First-principles data

## Sc5Ga4 (C2/m)
r2SCAN meta-GGA results
elastic modulus c46: -1.7 GPa

## C12H26Cl2N2O2 (P-1)
r2SCAN+rVV10 results
elastic modulus c44: 10.4 GPa
elastic modulus c55: 6.5 GPa
elastic modulus c66: 10.7 GPa
elastic modulus c14: 0.6 GPa
elastic modulus c15: -1.3 GPa
elastic modulus c16: -5.9 GPa

## Zn2Te2O7 (P1)
r2SCAN meta-GGA results
elastic modulus c11: 119 GPa
elastic modulus c12: 46.2 GPa
elastic modulus c13: 53.8 GPa
elastic modulus c22: 101 GPa
elastic modulus c23: 43.2 GPa
elastic modulus c33: 138 GPa

## CaYGe2 (Amm2)
r2SCAN meta-GGA results
elastic modulus c44: 43.3 GPa
elastic modulus c55: 37.4 GPa
elastic modulus c66: 68.5 GPa